sodium zinc phosphate (P2$_1$/c), chlorine atom occupying an oxygen lattice site, 4e site (0.31, 0.64, 0.09) / HSE06 / (+/−) level relative to the valence band maximum: 3.81 eV / (+/−) level's depth below the conduction band minimum: 2.06 eV
Heusler Co2FeGe (Fm-3m), dilute Sb solute / r²SCAN (remark: it replaces Ge; with a chemical potential of -0.39 eV for the replaced atom) / enthalpy of solution from the pure element: 0.80 eV